- Zr4C2TeSe (space group P-6m2): MACE-MPA-0 (machine-learned potential) modulus of rigidity (Hill average) 86.65 GPa, polycrystalline Young's modulus (Hill) 218.0 GPa, elastic modulus C11 253.2 GPa, elastic modulus C12 83.86 GPa, elastic modulus C13 105.0 GPa, elastic modulus C33 260.5 GPa
- Hf3Zr3CN5 (space group Pmm2): r2SCAN+rVV10 N(E) within ~0.4 eV of E_F 0.261 states/eV per atom
- Zr3PtNiAuZn3 (space group P3), neutral gold antisite on the zirconium site, 27-atom host supercell: r2SCAN average outward breathing displacement of the defect's nearest neighbours -0.004 Å, maximum host-atom displacement 0.166 Å
- SrInP (space group Pnma), (100) surface, 7.4 Å film: HSE06 calculated E_g 0.0 eV
- ZrCoSi (space group Pnma): vdW-DF-C09 N(E) within ~0.4 eV of E_F 0.709 states/eV per atom
- (10-10) Ti3TaNb2Ru6 surface (space group P-3m1), 7.6 Å thick layer: HISS calculated E_g 0.0 eV
- HfSn2PtSe8 (space group Cm), nanosheet, 1-layer slab: HSE06+D3 valence band maximum below the vacuum level 6.2 eV
- Mg3La, (0001)-cut slab, ≈8 Å thick, La → Cd substitution at the outermost La sites: HSE06 calculated E_g 0.0 eV